- ZrTaC2 (space group R-3m), V substituting for Zr, 1 in 8: r2SCAN+SOC density of states within about 0.4 eV of the Fermi level 0.293 states/eV per atom
- BaIn6AlGa (space group P4mm): MACE-MPA-0 (machine-learned potential) (remark: doubtful: it relaxed to a cell whose proportions differ from the given one's by over 8%) highest zone-centre vibration of the computed cell 232.2 cm⁻¹, energy of mixing from BaIn6Ga2 and BaIn6Al2 in the P4/mmm structure 0.073 meV/atom
- NpB2 (space group P6/mmm), point defect V_B⁰, 24-atom simulation cell, B-rich chemical potentials: MACE-MPA-0 (machine-learned potential) formation energy 2.62 eV
- YSc3In2N6 (space group Pm), point defect Pb_In (site 2 of 2), substituted fraction x = 1/4: DFT-r2SCAN lattice constant a 5.679 Å, lattice constant b 3.307 Å, lattice constant c 8.070 Å, mean distance from the doped site to its 6 nearest neighbours 2.406 Å, change in volume per atom 2.373 %
- MoCo6Al (space group P-6m2): DFT-HSE06 density of states within about 0.4 eV of the Fermi level 0.345 states/eV per atom, spin polarisation near the Fermi level 15.96 %, largest spin moment on one atom 1.747 μB
- Pd2In3Pb (space group Fmm2): DFT-r2SCAN density of states within about 0.4 eV of the Fermi level 0.399 states/eV per atom, shear modulus (Hill average) 26.68 GPa, Young's modulus (Hill average) 72.36 GPa, energy of mixing from PdIn2 and PdPb2 in the I4/mcm structure 7.851 meV/atom, Poisson's ratio (Hill average) 0.356, longitudinal speed of sound in a polycrystal 3.455 km/s
- Pb3SnSSe3 (space group Amm2), neutral S-on-Sn antisite, 32-atom cell: DFT-HSE06 calculated widest gap near the Fermi level 0.684 eV, calculated gap between filled and empty levels 0.684 eV
- Fe2P2O7 (space group C2/m), point defect Sb_P, substituted fraction x = 1/6: vdW-DF-cx (remark: doubtful: it includes the strain energy of another functional's geometry) substitution energy 4.15 eV
- (10-10) D019 Ti3In surface, d_slab = 5.1 Å: DFT-PBEsol work function 4.00 eV
- In5Ga2P6As (space group R3m), point defect V_In⁰ (site 1 of 5), 42-atom supercell, referenced to the pure elements: DFT-r2SCAN (remark: doubtful) formation energy 4.59 eV
- (11-20) Co4ZnGa3 surface (space group R-3m), d_slab = 6.0 Å: HISS (remark: doubtful: the cells may be in different spin or electronic states, so their differences needn't come from the stated change) work function 4.36 eV
- MgNi3PdAg4 (space group Imm2): DFT-r2SCAN formation energy 0.07 eV/atom
- (001) CoCu3Sn6 surface (space group P21/c), d_slab = 13.7 Å: r2SCAN+rVV10 work function 4.39 eV
- CrGa4 (space group R-3m), point defect W_Cr, substituted fraction x = 1/5: DFT (LDA) (remark: doubtful: it includes the strain energy of another functional's geometry) substitution energy 0.70 eV
- PtAg3 (space group C2/m), (010) surface, 4.2 Å film: r2SCAN+SOC (remark: doubtful: it includes the strain energy of another functional's geometry) surface energy 1.35 J/m2
- Ta3WS6Se2 (space group Imm2), neutral Se vacancy, 24-atom cell, from the pure elements: PET-OMAD-S (machine-learned potential) (remark: doubtful: it includes the strain energy of another functional's geometry) formation energy 2.63 eV